Computed values

1. TiSiO$_{4}$ [I$\bar{4}$, no. 82], +3% biaxial strain parallel to (001): HSE06 theoretical smallest direct gap 5.858 eV